First-principles data

| Formula | Symmetry | experimental value | Functional | Result |
|---|---|---|---|---|
| AgVP2S6 | P2/c | - | r²SCAN+rVV10 | mean vibrational wavenumber of the Ag sublattice 49 cm^-1; mean vibrational wavenumber of the V sublattice 199 cm^-1; mean vibrational wavenumber of the P sublattice 403 cm^-1; mean vibrational wavenumber of the S sublattice 250 cm^-1 |
| intermetallic YFe3 | P63/mmc | - | r2SCAN | mean vibrational wavenumber of the Y sublattice 146 cm^-1; mean vibrational wavenumber of the Fe sublattice 178 cm^-1 |
| CrGa4 | Im-3m | - | r2SCAN | centroid of the phonon DOS 188 cm^-1; first-moment Debye temperature 361 K; largest phonon band gap 59 cm^-1; vibrational zero-point energy 35.0 meV/atom; cV(298 K) 0.347 kJ/(kg K) |
| thallium holmium telluride (TlHoTe2) | R-3m | - | r²SCAN+rVV10 | mean vibrational wavenumber of the Tl sublattice 44 cm^-1; mean vibrational wavenumber of the Ho sublattice 92 cm^-1; mean vibrational wavenumber of the Te sublattice 96 cm^-1 |
| CdCl2-type nickel dioxide | - | - | r²SCAN+U+rVV10 | mean vibrational wavenumber of the Ni sublattice 378 cm^-1; mean vibrational wavenumber of the O sublattice 533 cm^-1 |
| BiCrGeO6 | P42nm | - | r²SCAN+U | mean vibrational wavenumber of the Bi sublattice 162 cm^-1; mean vibrational wavenumber of the Cr sublattice 315 cm^-1; mean vibrational wavenumber of the Ge sublattice 263 cm^-1; mean vibrational wavenumber of the O sublattice 466 cm^-1 |
| zinc manganese selenide (Zn3MnSe4) | P-43m | - | r2SCAN | mean vibrational wavenumber of the Zn sublattice 138 cm^-1; mean vibrational wavenumber of the Mn sublattice 177 cm^-1; mean vibrational wavenumber of the Se sublattice 146 cm^-1 |
| CuAu-ordered copper indium diselenide | - | CuInSe2 (I-42d): Debye temperature = 222 K | r²SCAN+rVV10 | centroid of the phonon DOS 138 cm^-1; first-moment Debye temperature 264 K; largest phonon band gap 19 cm^-1; vibrational zero-point energy 25.6 meV/atom; cV(298 K) 0.284 kJ/(kg K) |
| beta-TeO2 | Pbca | - | r²SCAN+rVV10 | mean vibrational wavenumber of the Te sublattice 180 cm^-1; mean vibrational wavenumber of the O sublattice 404 cm^-1 |
| AgIn2AsTe2 | I-4m2 | - | r²SCAN+rVV10 | mean vibrational wavenumber of the Ag sublattice 81 cm^-1; mean vibrational wavenumber of the In sublattice 116 cm^-1; mean vibrational wavenumber of the As sublattice 166 cm^-1; mean vibrational wavenumber of the Te sublattice 109 cm^-1 |
| HgCo(SCN)4 | I-4 | - | r2SCAN | mean vibrational wavenumber of the Hg sublattice 55 cm^-1; mean vibrational wavenumber of the Co sublattice 216 cm^-1; mean vibrational wavenumber of the C sublattice 747 cm^-1; mean vibrational wavenumber of the N sublattice 569 cm^-1; mean vibrational wavenumber of the S sublattice 241 cm^-1 |
| Ag2CdSiS4 | I-42m | - | r2SCAN | mean vibrational wavenumber of the Ag sublattice 67 cm^-1; mean vibrational wavenumber of the Cd sublattice 92 cm^-1; mean vibrational wavenumber of the Si sublattice 378 cm^-1; mean vibrational wavenumber of the S sublattice 260 cm^-1 |
| Ca(SCN)2 (calcium thiocyanate) | C2/c | - | r2SCAN | mean vibrational wavenumber of the Ca sublattice 162 cm^-1; mean vibrational wavenumber of the C sublattice 763 cm^-1; mean vibrational wavenumber of the N sublattice 557 cm^-1; mean vibrational wavenumber of the S sublattice 238 cm^-1 |
| PbCrO(BO3) | Pnma | - | r²SCAN+U | mean vibrational wavenumber of the Pb sublattice 92 cm^-1; mean vibrational wavenumber of the Cr sublattice 324 cm^-1; mean vibrational wavenumber of the B sublattice 885 cm^-1; mean vibrational wavenumber of the O sublattice 500 cm^-1 |
| copper iridium oxide (Cu2IrO5) | C2/c | - | r2SCAN | mean vibrational wavenumber of the Cu sublattice 214 cm^-1; mean vibrational wavenumber of the Ir sublattice 191 cm^-1; mean vibrational wavenumber of the O sublattice 443 cm^-1 |
| AlSnO3 | P-31m | - | r2SCAN | mean vibrational wavenumber of the Al sublattice 425 cm^-1; mean vibrational wavenumber of the Sn sublattice 188 cm^-1; mean vibrational wavenumber of the O sublattice 492 cm^-1 |